{"compound": "CrSi", "space_group": "P63/mmc", "system": "spins alternating (0001) planes", "method": "HSE", "largest spin moment on one atom [μB]": 2.765}